Computed values

Calculations on the vacancy–La complex (VO–LaAl) in alpha-aluminum oxide [R3̄c] (charge +1, spin 1/2, about C1 symmetry, nucleus: Al with 5 O at 1.74 to 1.98 Å, 3.86 Å from the atom with the most spin) with DD-PBE0 on HSE06 geometries (remark: the isotropic part lacks core polarization) yield a ²⁷Al Fermi contact coupling A_iso of 22.8 MHz and a ²⁷Al dipolar hyperfine coupling b (A∥ = a_iso + 2b) of 3.87 MHz.